[r2SCAN meta-GGA] ordered In0.2Ga0.4Al0.4 (C2/m): ε′(633 nm) = -31, imaginary part of the relative permittivity at 633 nm = 53